First-principles data

Q: What does HSE06 give for BaSrI2Br2 in Pmn21 (remark: doubtful: it includes the strain energy of another functional's geometry)?
A: The alloy formation enthalpy from the Pnma parent compounds BaIBr and SrIBr is 5.236 meV/atom.

Task: estimate the r²SCAN result for MgMnPt₄Au₂N₂ in I4/mmm (on the lattice of MgMnNi4Au2N2) (remark: without LO-TO splitting).
Answer: highest-frequency Γ mode without LO–TO splitting 929 cm^-1